First-principles data

- antifluorite diberyllium boride: BEEF-vdW K0 152 GPa [measured: bulk modulus 126 GPa (ceramic, ultrasonic velocity)]